First-principles data

TM predicts that Al3 Ni1 Pt2 in Ibam, orthorhombic has a DOS within ~0.4 eV of E_F of 0.521 states/eV per atom. BEEF-vdW predicts that MoWIr6Ge8 in R3 (at 8 GPa) has a DOS within ~0.4 eV of E_F of 0.488 states/eV per atom. MVS gives La2Y4Li5Au in I4/mmm a DOS within ~0.4 eV of E_F of 0.941 states/eV per atom. MS-PBEl gives Pd2PtNi3 in R-3m (on the lattice of Co2PtNi3) a DOS within ~0.4 eV of E_F of 0.872 states/eV per atom, a spin polarisation near the Fermi level of -40.73 % and a maximum site-projected spin moment of 0.864 Bohr magnetons. vdW-DF-cx gives Nb6W5Ni in Immm a DOS within ~0.4 eV of E_F of 0.747 states/eV per atom. r2SCAN meta-GGA gives La3YAu4Ge4 in C2/m a DOS within ~0.4 eV of E_F of 0.408 states/eV per atom. optB88-vdW predicts that MoCoGe in Pnma (at 2 GPa) has a DOS within ~0.4 eV of E_F of 0.899 states/eV per atom. r2SCAN meta-GGA gives N8 Y5 Zr3 in R3̄m, rhombohedral a DOS within ~0.4 eV of E_F of 0.210 states/eV per atom.